Simulation summary

1. Sn substituting for Ru at the Σ3 (111)[1-10] symmetric tilt grain boundary in CsCl-type RuAl, 1.62 solute atoms per nm²: r²SCAN (remark: the solute's site lies off the boundary plane) min. Sn-Ru interatomic distance, d_min 2.50 angstrom, min. Sn-Al interatomic distance, d_min 2.69 angstrom, Sn solute Bader net charge -0.45 e, expansion normal to the boundary relative to the clean boundary 0.13 angstrom
2. Sn at the (11-24)[1-100] symmetric tilt grain boundary in hcp Ru, substituting for Ru, 3.1 solute atoms per nm²: r²SCAN min. Sn-Ru interatomic distance, d_min 2.81 angstrom, Sn solute Bader net charge 0.54 e, expansion normal to the boundary relative to the clean boundary 0.18 angstrom